Simulation summary

Calculations on the reaction O-H* + MoO2Cl2 → O-MoO2Cl* + HCl at a full inhibitor layer of acetylacetone (enol) (bound by Hacac → C5H7O2* + H*; 0.7 per nm²) on non-crystalline SiO₂ with 4.1 surface OH groups per square nanometer (1.45 nm² periodic slab, gas held at 10 Pa) with transition-state theory on r²SCAN+rVV10 (remark: not checked against measurements; one patch of a glass that a learned potential made; the slab has a lower form; with estimated vibrations) yield a log10 of the rate constant of desorption of the gaseous product in s⁻¹ (400 °C) of 12.2 and a log10 of the reaction probability per collision (400 °C) of -2.7.